{"compound": "HfMg6S8", "space_group": "Fm-3m, cubic", "method": "DFT (r2SCAN)", "ΔE_f [eV atom⁻¹]": -1.7}
{"compound": "Ru2TaY(311)", "space_group": "Fm-3m, cubic", "method": "DFT (r2SCAN)", "work function Φ [eV]": 3.3}
{"compound": "SrNiHf7O16", "space_group": "P1", "method": "DFT (r2SCAN)", "elastic shear modulus [GPa]": 87, "tensile modulus [GPa]": 225}
{"compound": "In2GeSe", "space_group": "I-42d, tetragonal", "system": "temperature: 300, doping: 20", "method": "DFT (r2SCAN)", "n-type power factor anisotropy at 300 K (best-axis peak over worst-axis value at the same doping)": 1.0, "complexity factor (p-type, 10²⁰ carriers/cm³, 300 K)": 3.8, "p-type power factor anisotropy at 300 K (best-axis peak over worst-axis value at the same doping)": 1.1}